{"formula": "AgCsNa2O2", "sg": "I4/mmm", "xc": "MACE-MPA-0 (machine-learned potential)", "elastic tensor component C44 [GPa]": 3.13, "ν_H": 0.371}
{"formula": "rock salt titanium monocarbide", "case": "+0.5% uniaxial strain along [110]", "xc": "LDA", "near-Fermi-level density of states (DOS, window half-width ≈ 0.2 eV) [states/eV per atom]": 0.154, "Fermi-surface average of v_F [10⁵ m/s]": 5.445}